{"compound": "gaseous C6F5", "system": "name: pentafluorophenyl radical", "method": "binary-encounter-Bethe (BEB) theory on G0W0 levels//ωB97X-D3(BJ)", "remark": "not checked against measurements", "100 eV total electron ionisation (EI) cross-section [Å²]": 15.3, "200 eV total electron ionisation (EI) cross-section [Å²]": 13.5, "500 eV total electron ionisation (EI) cross-section [Å²]": 8.71, "1000 eV total electron ionisation (EI) cross-section [Å²]": 5.49}
{"compound": "isolated slab with 8 metal-atom layers built from bulk P42/nmc HfO2 in the (112) orientation", "system": "orientation given for a 3.6 × 3.6 × 5.2 Å bulk cell, each surface carrying 3 adsorbed NH3 per 36 Å²", "method": "r2SCAN on r2SCAN+rVV10 geometries", "remark": "not checked against measurements; the film left that phase as it relaxed, and what it became depends on the search", "slab energy in excess of the bulk crystal and free NH3 at 0 K, divided by the total area of both surfaces [J/m2]": 0.000}
{"compound": "AlN", "system": "nickel at the aluminum position, q = -2, S = 1/2, no electron-phonon scattering, defect density 1e20 cm⁻³, orientational average", "method": "HSE06 (partly with r2SCAN force constants) + T-matrix and Boltzmann transport", "remark": "the same calculation in r2SCAN missed its lab check on dopants that give free carriers; the defect's scattering is probably a little low; leaves out scattering by the defect's spin or reorientation; rough, as an atom is too loosely held to be harmonic", "phononic thermal conductivity k_ph at 200 K [W/(m K)]": 167, "phononic thermal conductivity k_ph at 400 K [W/(m K)]": 108, "phononic thermal conductivity k_ph at 600 K [W/(m K)]": 79.2}
{"compound": "RuO* dissociation to Ru* + O* at the Al/Ru-terminated RuAl(110) surface", "method": "rev-vdW-DF2", "Ru-O separation at the saddle point for the dissociating bond [Å]": 2.17, "abs(ν_imag) at the TS, rigid slab [1/cm]": 98, "net Bader charge of the adsorbate at the transition state [e]": -1.54, "ZPE difference between transition state and initial state [eV]": -0.02}
{"compound": "elementary step MoF5(ads) + SiCl3(ads) → MoF4(ads) + SiCl3F(ads) on Mo/Si-terminated tetragonal MoSi2(110)", "method": "RPBE//rev-vdW-DF2", "remark": "this method puts whole depositions too far uphill", "ΔE_rxn (species adsorbed separately) [eV]": -0.87}
{"compound": "substitutional Ru on the Al sublattice at the Σ7 (321)/[-111] STGB in CsCl-type NiAl", "system": "optimal segregation site, A = 0.92 nm² per solute atom", "method": "r2SCAN", "shortest Ru-Ni distance from the solute [Å]": 2.52, "shortest Ru-Al distance from the solute [Å]": 2.56, "Ru solute charge from Bader analysis [e]": -0.85, "magnetic moment of the Ru solute (Hirshfeld) [μ_B]": 0.00, "atomic volume of the Ru solute (Voronoi) [Å³]": 13.8}
{"compound": "GaP", "space_group": "F-43m", "system": "Ni on Ga's site at the Ga core of the 90° Shockley partial, Burgers vector 1/6⟨112⟩, line along ⟨110⟩, glide plane (111), core structure: glide set, with the double-period reconstruction, one defect per 15.4 Å of line", "method": "r2SCAN", "remark": "not checked against measurements", "charge transition level ε(+2/0) at the dislocation core, relative to the bulk VBM [eV]": 0.56, "charge transition level ε(0/-1) in the bulk, relative to the VBM [eV]": 0.47, "charge transition level ε(-1/-2) in the bulk, relative to the VBM [eV]": 1.31}
{"compound": "alpha-AlF3", "space_group": "R-3c", "system": "Au on Al's site", "method": "DD-RSH-CAM", "remark": "this charge state isn't settled", "nearest-neighbour distance d_NN of Au (neighbour: F), charge -1 [Å]": 2.07, "magnitude of the Au displacement from its lattice site for defect charge -1 [Å]": 0.01, "nearest-neighbour distance d_NN of Au (neighbour: F), charge -2 [Å]": 2.19, "magnitude of the Au displacement from its lattice site for defect charge -2 [Å]": 0.42, "nearest-neighbour distance d_NN of Au (neighbour: F), charge -3 [Å]": 2.34, "magnitude of the Au displacement from its lattice site for defect charge -3 [Å]": 1.25}